Simulation summary

## hydroxylated (101) face of α-cristobalite SiO<sub>2</sub> with 4.9 OH nm⁻² present as single silanols, band of the bend of OH bonded to Hf and Si (one mode per cell) at the reacting site after the step O-H* + HfCp(NMe2)3 → O-Hf(NMe2)3* + CpH, 1.6 nm² supercell
PBEsol results
remark: not checked against measurements; the product may have lower forms; rough, from few k-points
per-cell infrared absorption intensity summed over x and y in the surface plane: 170 km/mol